ωB97X-D3(BJ) run on vapor-phase ligand metathesis of TiHI₃ with BH₃ giving TiH₂I₂ and BH₂I finished: reacting Ti-I bond length in reactant 1 = 2.49 angstrom, MBO of the reacting Ti–I bond in reactant 1 = 1.28, q_Hirshfeld(Ti) in the first reactant = 0.24 e, B–H bond length (reacting bond, second reactant) = 1.20 angstrom, second-reactant Mayer bond order for the B–H bond that undergoes reaction = 0.98, Hirshfeld charge on B in the second reactant = 0.18 e